{"formula": "HfN", "sg": "P63/mmc", "case": "(10-10) surface, 10.9 Å film", "xc": "WC", "density of states within about 0.2 eV of the Fermi energy [states/eV per atom]": 0.382}
{"formula": "rutile-type RuO₂(1 0 0) surface", "case": "thickness t = 11.2 Å", "xc": "PBE", "density of states within about 0.2 eV of the Fermi energy [states/eV per atom]": 0.579}
{"formula": "hcp Hf", "sg": "P63/mmc", "case": "(11-20) surface, 8.0 Å film", "xc": "r2SCAN", "remark": "doubtful", "density of states within about 0.2 eV of the Fermi energy [states/eV per atom]": 0.608}
{"formula": "MnFeTe2", "sg": "P-3m1", "case": "(10-10) surface, 10.6 Å film", "xc": "AM05", "density of states within about 0.2 eV of the Fermi energy [states/eV per atom]": 0.839, "degree of spin polarisation around E_F [%]": -24.77, "highest spin moment of any atom [μB]": 3.634}
{"formula": "CoB(1 0 0) surface", "sg": "Pnma, no. 62", "case": "thickness t = 10.2 Å", "xc": "LDA", "remark": "doubtful", "density of states within about 0.2 eV of the Fermi energy [states/eV per atom]": 0.549}
{"formula": "PbGe(1 1 0) surface", "sg": "F-43m, no. 216", "case": "thickness t = 11.4 Å", "xc": "r2SCAN", "remark": "doubtful", "density of states within about 0.2 eV of the Fermi energy [states/eV per atom]": 0.182}
{"formula": "NiSi(0 1 0) surface", "sg": "Pmmn, no. 59", "case": "thickness t = 9.8 Å", "xc": "PBEsol", "density of states within about 0.2 eV of the Fermi energy [states/eV per atom]": 0.360}
{"formula": "HfZrN(1 0 0) surface", "sg": "Pmn2₁, no. 31", "case": "thickness t = 8.2 Å", "xc": "PBE", "density of states within about 0.2 eV of the Fermi energy [states/eV per atom]": 0.818}
{"formula": "eta-AuSn₄(0 0 1) surface", "sg": "Ccce, no. 68", "case": "thickness t = 9.8 Å", "xc": "r2SCAN", "density of states within about 0.2 eV of the Fermi energy [states/eV per atom]": 0.397}
{"formula": "Ag(1 1 1) surface", "case": "thickness t = 4.8 Å", "xc": "PBE", "remark": "doubtful", "density of states within about 0.2 eV of the Fermi energy [states/eV per atom]": 0.301}
{"formula": "MnFeNi2", "sg": "I-4m2", "case": "(100) surface, 5.3 Å film", "xc": "r2SCAN", "density of states within about 0.2 eV of the Fermi energy [states/eV per atom]": 0.785, "highest spin moment of any atom [μB]": 4.047}
{"formula": "MnP-type CoP(1 0 0) surface", "case": "thickness t = 12.5 Å", "xc": "PBEsol", "density of states within about 0.2 eV of the Fermi energy [states/eV per atom]": 0.582}
{"formula": "GeSi₂C₂Sn", "sg": "P3m1, no. 156", "xc": "PBEsol", "density of states within about 0.2 eV of the Fermi energy [states/eV per atom]": 0.134}
{"formula": "Fe₂O₃", "sg": "R-3c, no. 167", "measured": "Fe2O3 (hematite, R-3c): ordered moment 4.9 μB (for Fe, bulk)", "xc": "PBE", "density of states within about 0.2 eV of the Fermi energy [states/eV per atom]": 0.790, "degree of spin polarisation around E_F [%]": -96.96, "highest spin moment of any atom [μB]": 0.966}
{"formula": "rhombohedral Bi", "sg": "R-3m", "case": "(11-20) surface, 13.7 Å film", "xc": "PBE", "density of states within about 0.2 eV of the Fermi energy [states/eV per atom]": 0.308}
{"formula": "Cu₃Al₂(1 0 0) surface", "sg": "C2/m, no. 12", "case": "thickness t = 10.6 Å", "xc": "PBE", "density of states within about 0.2 eV of the Fermi energy [states/eV per atom]": 0.300}
{"formula": "NbW₃S₈", "sg": "Cm, no. 8", "case": "nanosheet, 2L", "xc": "r2SCAN", "density of states within about 0.2 eV of the Fermi energy [states/eV per atom]": 0.294}
{"formula": "HfSeTe", "sg": "P3m1", "case": "sheet, 2 layers", "xc": "LDA", "density of states within about 0.2 eV of the Fermi energy [states/eV per atom]": 0.231}
{"formula": "VWMoSi₆(1 0 0) surface", "sg": "Fmm2, no. 42", "case": "thickness t = 4.5 Å", "xc": "PBEsol", "density of states within about 0.2 eV of the Fermi energy [states/eV per atom]": 0.681}
{"formula": "AuCu3-type YSn3", "sg": "Pm-3m", "case": "(111) surface, 5.4 Å film", "xc": "r2SCAN", "remark": "doubtful", "density of states within about 0.2 eV of the Fermi energy [states/eV per atom]": 0.595}
{"formula": "BaPb₃(0001) surface", "sg": "R-3m, no. 166", "case": "thickness t = 14.3 Å", "xc": "r2SCAN", "density of states within about 0.2 eV of the Fermi energy [states/eV per atom]": 0.416}
{"formula": "rutile-type IrO₂(0 0 1) surface", "case": "thickness t = 7.9 Å", "xc": "WC", "density of states within about 0.2 eV of the Fermi energy [states/eV per atom]": 0.838}
{"formula": "CoTe₂", "case": "slab model of the (010) surface, ~9 Å thick, outermost Te replaced by S", "xc": "PBEsol", "density of states within about 0.2 eV of the Fermi energy [states/eV per atom]": 0.824}
{"formula": "In", "sg": "P6₃/mmc, no. 194", "xc": "optB88-vdW", "density of states within about 0.2 eV of the Fermi energy [states/eV per atom]": 0.449, "average v_F [10⁵ m/s]": 10.34}